Computed values

β-Si3N4(0001) (6.0 OH/nm², 6.0 NH/nm²), N atom (in C11H24HfN3; bonded to H, 2 C and Hf) of reacted HfCp(NMe2)3 (turned into C11H24HfN3 (with H from the slab, on O)), coverage 0.67 per nm² / r²SCAN+rVV10 (remark: the surface is metastable, as it has a lower form; other products may be lower) / bond length N-H 1.02 Å / bond length N-C 1.48 Å / bond length N-Hf 2.40 Å / height above the adsorbate-free surface's top heavy atom 2.0 Å